Simulation summary

| Formula | Case | Functional | Ta–phenolic O bond length [angstrom] | Tantalum–carboxyl oxygen bond length [angstrom] | Shortest Ta–O(hydroxide) distance [angstrom] | Maximum Ta–O bond length to a hydroxide ligand [angstrom] | Ta–OH2 bond length [angstrom] |
|---|---|---|---|---|---|---|---|
| [Ta(C7H4O3)(OH)3(H2O)]⁰(aq) | distorted octahedral, singlet, ligand bound by 1 carboxyl O and 1 phenolic O; ligand, in any protonation state: salicylate | B3LYP-D4/C-PCM with no outer waters | 1.988 | 2.041 | 1.917 | 1.926 | 2.294 |